Q: What does r²SCAN give for Au₄Sn₂Y (R3̄m)?
A: The minimum Au–Sn interatomic distance is 2.74 Å and the minimum Y–Au interatomic distance is 3.06 Å.

Q: What does r²SCAN give for RbKSnO3 (C2/c)?
A: The minimum Sn–O interatomic distance is 1.94 Å, the minimum K–O interatomic distance is 2.55 Å and the minimum Rb–O interatomic distance is 2.93 Å.

Task: estimate the r²SCAN result for La3Pt2AuIn3 (P-62m).
Answer: shear modulus μ 34.8 GPa, E 92.4 GPa, Poisson's ratio ν 0.33, mass density 10.2 g cm⁻³, bulk modulus 88.2 GPa and AU 0.56

Task: estimate the r²SCAN result for CuLa₄Pd (P4/mcc).
Answer: mean Bader atomic volume of lanthanum 30.4 Å3, mean Bader atomic volume of palladium 27.7 Å3 and mean Bader atomic volume of copper 25.3 Å3

Q: What does r²SCAN shifted to the HSE06 gap give for OPTbZn (R3̄m)?
A: The long-wavelength refractive index is 2.77, the electronic contribution to the dielectric constant is 7.66, the refractive index n (λ = 589 nm) is 3.00, the Δn (long-wavelength limit) is 0.024, the 589 nm birefringence is 0.008 and the lowest photon energy with direct absorption coefficient α_dir ≥ 1 μm⁻¹ is 2.73 eV.

Task: estimate the r²SCAN+rVV10 result for Se₃Sn₂TeY₆ (C2/m).
Answer: formation energy from the elements -1.6 eV atom⁻¹

Task: estimate the r²SCAN result for Mg2Pd9Te (P4/mmm).
Answer: N(EF) 0.84 per eV per atom

Q: What does r²SCAN give for InRhTi (P4/mmm)?
A: The Ti 3d partial density of states at the Fermi level per eV per Ti atom is 0.53, the Rh 4d partial density of states at the Fermi level per eV per Rh atom is 0.28, the In 5s partial density of states at the Fermi level per eV per In atom is 0.006 and the In 5p partial density of states at the Fermi level per eV per In atom is 0.11.